First-principles data

Compound & Space group & Functional & Wavenumber of the lowest-lying optical phonon at the Brillouin zone centre (negative if imaginary) [cm^-1] \\
\hline
AgLi$_{4}$NBr$_{2}$ & No. 166 & HSE06 hybrid DFT & 49.79 \\
zirconium vanadium indium carbide ZrV$_{3}$In$_{2}$C$_{2}$ & No. 156 & PET-MAD-S 1.6 (machine-learned potential) & 63.24 \\
In$_{6}$N$_{5}$As & No. 157 & GAM & 74.97 \\